DFT results

| Crystal | System | Theory | Remark | BE(Ti 2p3/2) relative to the Fermi edge with single-line experimental calibration [eV] |
|---|---|---|---|---|
| clean (100) surface of TiN | surface Ti atom (bonded to 5 N, and to Si of the adsorbate; 0.1 Å below the adsorbate-free surface's top heavy atom) beside intact adsorbed Si2Cl6, coverage 0.86 × 10¹⁴ cm⁻² | RPBE ΔSCF on r²SCAN+rVV10 geometries | its lab check passed, but had no case like this; partly dissociated, with a bond stretched by over 18%; its calibration, in a metal, may not carry over | 454.64 |